First-principles data

Calculations on the reaction of the SiGe model cluster Ge(SiH₃)(OH)₂-SiH₃ with two molecules of HF in water that breaks the Ge–Si bond (1 M pre-complexed etchant, +3 explicit H2O, direct reaction, no adduct formed) with PBE0-D3(BJ)/SMD//B3LYP-D4 (remark: this method missed its lab check; the change with temperature is unreliable; ωB97M-V's barriers for Ge and SiGe are far above those from measured etch rates) yield a log10 of the Eyring rate per bond in s⁻¹ (80 °C, 1 mol/L of preassociated etchant) of -10.8.

With optB88-vdW//rev-vdW-DF2, we obtain for the Mo(CH₃)Br₃ + H → MoBr₃ + CH₄ reaction with all species adsorbed on Mo(110) (remark: the same calculation in rev-vdW-DF2 missed its lab check; the path may rise further; only an estimate, as no saddle converged; a reactant or product has no intact minimum) an activation barrier from the separately adsorbed reactants of 1.06 eV.

With r2SCAN meta-GGA, we obtain for Ti_Si in the TiN(001)/a-SiO₂/TiN(001) stack with 1.7 excess O per nm² (interface #1, 2.1 Å from the electrode's outermost atomic layer, first shell of 1 N and 3 O, 8.6×10¹³/cm²) (remark: one site in one model) a number of Bader electrons that the electrode gains from the defect of -0.53, a length of the Ti atom's shortest bond, to O of 1.85 Å and a Bader charge of the Ti atom of 2.10 e.

Calculations on monoclinic (P21/c) ZrO2 with Ti on 12.5% of the cation sites (stress-free, one quasi-random Zr28Ti4O64 cell) with HSE06 hybrid DFT (remark: not checked against measurements) yield a mean optical permittivity of 4.67.

With HSE06 hybrid DFT, we obtain for an O vacancy with added N near the interface of amorphous Al2O3 on amorphous InGaZnO4 (0.6 Å into the amorphous Al2O3 from interface 1) (remark: one site in one model; this method missed its lab check) an isotropic N-14 hyperfine coupling of the atom with the most spin (charge state 0) of 20.2 MHz.

With PBEsol on r2SCAN geometries, we obtain for substitutional Ir on the Ta site in amorphous Ru₅₀Ta₅₀ (mean of the per-site values) (remark: not checked against measurements; a learned potential made the glass; only 2 sites gave a value; sites were chosen for an easy hop of the host's atom) a barrier to hop into a neighbouring Ta vacancy of 1.63 eV.

Calculations on the gas-phase reaction InBr3(thf) → InBr3 + THF (thf: tetrahydrofuran) with a collision-limit estimate on r2SCAN-D4//PBE0-D3(BJ) (remark: not checked against measurements) yield a log10 of an upper bound on the high-pressure rate constant in s⁻¹ (200 °C) of 7.0, a log10 of an upper bound on the high-pressure rate constant in s⁻¹ (300 °C) of 9.0 and a log10 of an upper bound on the high-pressure rate constant in s⁻¹ (400 °C) of 10.3.

With detailed balance with unit sticking on r2SCAN+rVV10//rev-vdW-DF2, we obtain for MoOCl adsorbed on Si-terminated t-MoSi₂(112) (remark: the same calculation in rev-vdW-DF2 missed its lab check on binding energies) a log10 of the desorption rate constant in s⁻¹ (200 °C) of -41.7, a log10 of the desorption rate constant in s⁻¹ (300 °C) of -31.2 and a log10 of the desorption rate constant in s⁻¹ (400 °C) of -23.9.

With harmonic transition-state theory on rev-vdW-DF2, we obtain for the dissociation of adsorbed SiCl₄ into adsorbed SiCl₃ and Cl on Ir(111) (remark: this method missed its lab check on barriers; the saddle is mainly another motion than the bond's breaking) a log10 of the forward rate constant in s⁻¹ (200 °C) of 6.6, a log10 of the forward rate constant in s⁻¹ (300 °C) of 7.5, a log10 of the forward rate constant in s⁻¹ (400 °C) of 8.2, a log10 of the backward rate constant in s⁻¹ (300 °C, per site at unit coverages) of -5.3 and a log10 of the reaction probability per collision from the gas (300 °C) of -4.4.

With r2SCAN meta-GGA, we obtain for Pd₂Sn (No. 62) (structure optimized with r2SCAN, axes chosen so that c > a > b) a mean Fermi velocity of 7.11 ×10⁵ m/s.

With r2SCAN ΔSCF, we obtain for an O atom (bonded to 2 W at 2.07 to 2.54 Å and 2 Zr at 2.09 to 2.18 Å; 1.7 Å into the orthorhombic Hf0.5Zr0.5O2 from the electrode's outer plane that the polarization points towards) in a stack of orthorhombic-phase Hf₀.₅Zr₀.₅O₂ layer contacted on both sides by W(001), with oxygen added at 6.0 atoms nm⁻² (remark: atoms' shifts narrowly missed their lab check; one small model of the interface; the stack has a lower, rebuilt form; the oxide's binding energies are probably too high) a core-level O 1s binding energy (from the Fermi level, calibrated to one measured line) of 530.67 eV.

With ωB97M(2)//PBE0-D3(BJ), we obtain for the gas-phase reaction TaF5 + H2 → TaHF4 + HF (remark: not checked against measurements; the saddle lies below the separated products) an activation enthalpy at 298 K (one step, from separated reactants) of 148.9 kJ/mol.

Calculations on the gas-phase reaction Se(OiPr)2 + NH3 → Se(NH2)(OiPr) + iPrOH with ωB97M-V (remark: not checked against measurements; the barrier from the reactants' complex may be much higher) yield an activation enthalpy at 298 K (one step, from separated reactants) of 140.4 kJ/mol, a Gibbs energy of activation at 298 K and 1 bar (one step, from separated reactants) of 186 kJ/mol, a Gibbs energy of activation at 500 K and 1 bar (one step, from separated reactants) of 218 kJ/mol, a Gibbs energy of activation at 700 K and 1 bar (one step, from separated reactants) of 249 kJ/mol and an activation entropy at 298 K and 1 bar (one step, from separated reactants) of -154 J/(mol K).

With PBEsol ΔSCF on HSE06 geometries, we obtain for an O atom (bonded to 1 H at 0.97 Å and 2 Hf at 2.12 to 2.15 Å; bonded to the added H; 0.6 Å into the monoclinic HfO2 from the interface) at an O vacancy with added 2 H (charge +2; 0.9 Å into the monoclinic HfO2 from the interface) in a stack of amorphous SiO₂ with a monoclinic HfO₂(001) overlayer (remark: atoms' shifts narrowly missed their lab check; one small model of the interface) a core-level O 1s binding-energy shift (relative to the mean line inside the monoclinic HfO2 without the defect) of 2.21 eV, an initial-state part of the O 1s shift (relative to the mean line inside the monoclinic HfO2 without the defect) of 1.34 eV and a final-state (screening) part of the O 1s shift (relative to the mean line inside the monoclinic HfO2 without the defect) of 0.87 eV.

Calculations on the (101̄0) 180° domain wall in R3c LiNbO₃ (X wall, -2% biaxial strain perpendicular to the polar axis) with r2SCAN+rVV10 (remark: not checked against measurements) yield a theoretical band gap (of a single domain, on the supercell's k-mesh) of 4.03 eV, a theoretical band gap (with the walls, on the supercell's k-mesh) of 3.24 eV, a valence band edge relative to a single domain's of 0.19 eV and a conduction band edge relative to a single domain's of -0.60 eV.

Calculations on H at an interstitial site next to a N vacancy defect in AlN (defect charge -1, electron spin 1/2, point symmetry ~C1) with PBEsol on HSE06 geometries yield a net spin on all the Al atoms of 0.68 electrons, a net spin on all the H atoms of 0.03 electrons and a net spin on all the N atoms of 0.29 electrons.

With PBE0-D3(BJ), we obtain for the gas-phase reaction WBr6 + H2O → WBr5(OH) + HBr (remark: not checked against measurements; the barrier from the reactants' complex may be much higher) an activation enthalpy at 298 K (one step, from separated reactants) of 75.1 kJ/mol and an activation entropy at 298 K and 1 bar (one step, from separated reactants) of -134 J/(mol K).

With HSE06 (relaxed in HSE06), we obtain for a-In-Ga-Zn-O (In:Ga:Zn = 4:1:1) containing an H_i defect (averaged across samples) (remark: a learned potential made the glass; the activation energy is too high, to judge by measurements) a long-range migration barrier from the deepest site (charge +1) of 1.40 eV.

Calculations on the reaction InH₂(NH₃)(g) + e⁻ → InH₂(g) + NH₃⁺(g) + 2e⁻ with ωB97M-V//ωB97X-D3(BJ) (remark: not checked against measurements) yield a thermochemical threshold energy at 0 K of 10.70 eV.

Calculations on a Si self-interstitial in quartz (SiO₂) (No. 154) (lowest-energy structure taken separately for each charge) with DD-r2SCAN (remark: a doubtful state; the supercell may bias an open shell's anisotropy; depends on the cell's size; not checked against measurements) yield a lowest principal value of the elastic dipole (positive if it expands the crystal) (charge +1, Fermi level at the valence band top) of -3.3 eV, a middle principal value of the elastic dipole (positive if it expands the crystal) (charge +1, Fermi level at the valence band top) of 10.3 eV and a highest principal value of the elastic dipole (positive if it expands the crystal) (charge +1, Fermi level at the valence band top) of 19.9 eV.

With r2SCAN meta-GGA, we obtain for an O atom (bonded to 1 Ga and 2 Zn; 3.01 Å from the defect) at interstitial H (charge -1; as H on metal; nearest metals Ga at 1.7 Å, Zn at 1.7 Å, Ga at 3.0 Å, In at 3.3 Å and Ga at 3.4 Å) in am-InGaZnO₄ (remark: not checked against measurements; a learned potential made the glass; the structure isn't a minimum in HSE06; usually not the lowest form at this charge; without the cell's charged background, about 0.2 eV higher per unit of positive charge; with the core hole its sign may differ) an initial-state O 1s binding-energy shift (relative to its element's mean in the defect-free film) of 0.04 eV and an initial-state O 1s binding-energy shift (relative to the same atom without the defect) of 0.09 eV.

Calculations on a surface Ti atom (bonded to H and 8 Si; level with the adsorbate-free surface's top heavy atom) beside adsorbed atomic H on clean (001)-oriented C54 TiSi₂ surface (surface concentration Γ = 0.64 nm⁻²) with RPBE ΔSCF on r2SCAN+rVV10 geometries (remark: its lab check passed, but had no case like this; the thin slab distorts; the surface is metastable, as it has a lower form) yield a core-level Ti 2p3/2 binding-energy shift (relative to the substrate's own line) of 0.47 eV.

Calculations on an O atom (bonded to 2 In and 1 Ga; 3.76 Å from the defect) at an O vacancy holding one H (charge -1; as H on metal; the missing O was bonded to 1 In, 1 Ga and 1 Zn; nearest metals Zn at 1.8 Å, In at 1.8 Å, In at 2.8 Å, In at 2.9 Å and Ga at 3.1 Å) in non-crystalline In–Ga–Zn oxide with [In]:[Ga]:[Zn] = 4:2:3 with LAK on r2SCAN geometries (remark: such values missed their lab check; a learned potential made the glass; metals trap two of the electrons, and in HSE06 such forms are almost never as stable as charge +1) yield a quadrupole coupling C_Q of ¹⁷O of 5.77 MHz.

With PBEsol ΔSCF on r2SCAN+rVV10 geometries, we obtain for a C atom (in a molecule with no bond to the surface; bonded to 2 H, O and C) of intact adsorbed EtOH on Si(100)-(2×1) with every dimer capped by one OH and one H, the OH groups aligned on one side of the row (surface concentration Γ = 0.85 nm⁻²) (remark: not checked against measurements) a core-level C 1s binding-energy shift (relative to C bonded to 2 H, O and C in gaseous EtOH) of -1.53 eV.